Simulation summary

Calculations on an O atom (bonded to 2 Ga and 1 Zn at 1.82 to 1.94 Å) in low-density amorphous InGaZnO4 (5.24 g/cm³) (defect-free quenched configuration #7) with r2SCAN with semicore states (remark: such values missed their lab check; a learned potential made the glass) yield a ¹⁷O quadrupolar coupling constant C_Q of 5.20 MHz.